AlSb (space group F-43m) doped with O to 1.1×10²¹ cm⁻³ (6.25% substitution of Sb), neutral dopants in periodic images, cell of undoped host at r2SCAN+rVV10, 3m, no SOC by LAK on r²SCAN geometries (remark: not checked against measurements) → calculated mean position of the second-lowest majority-spin-channel impurity band within the gap with respect to the valence-band top 1.53 eV, calculated bottom of the second-lowest majority-spin impurity band in the gap above the valence band edge 1.26 eV, calculated top of the second-lowest majority-spin impurity band in the gap above the valence band edge 1.68 eV, occupation of the second-lowest majority-spin in-gap impurity band 0.0 %, fraction of the second-lowest majority-spin impurity band in the gap localized on O 4 %, site-projected weight on the neighbors of O (second in-gap impurity band from the bottom, majority spin) 29 %
Mn-doped β-Ga2O3 (C2/m, 8.33% of Ga sites substituted, 3.2×10²¹ cm⁻³), neutral dopant in a periodic supercell, site coordinated by 6 O, undoped r2SCAN lattice parameters, Cs site symmetry, without SOC by LAK on r²SCAN geometries (remark: not checked against measurements; another form is close in energy, and other methods may prefer it) → calculated mean position of the second-lowest majority-spin-channel impurity band within the gap with respect to the valence-band top 2.82 eV, calculated bottom of the second-lowest majority-spin impurity band in the gap above the valence band edge 2.62 eV, calculated top of the second-lowest majority-spin impurity band in the gap above the valence band edge 2.92 eV, occupation of the second-lowest majority-spin in-gap impurity band 0.0 %, fraction of the second-lowest majority-spin impurity band in the gap localized on Mn 66 %, site-projected weight on the neighbors of Mn (second in-gap impurity band from the bottom, majority spin) 26 %